- Ge2SbTe2I3 (Cmcm): r2SCAN+rVV10 density of electronic states g(E) within roughly 0.4 eV on either side of the Fermi level 0.125 states/eV per atom
- monoclinic TiNb5W2C4 (Pm, #6), +0.8% uniaxial strain along [001]: AM05 density of electronic states g(E) within roughly 0.4 eV on either side of the Fermi level 0.430 states/eV per atom, strain energy 0.918 meV/atom, tension-positive uniaxial stress 2.940 GPa